First-principles data

| Crystal | Space group | Theory | Valence-band separation Ev1 − Ev2 [eV] |
|---|---|---|---|
| Y2ZnS4 | Fd-3m | r²SCAN | 0.00 |
| K2LiOCl | P4/mmm | r²SCAN | 0.00 |
| SrCaSn | P4/nmm, tetragonal | r²SCAN | 0.00 |
| YTa(PO4)2(SO4) | Cc, monoclinic | r²SCAN | 0.20 |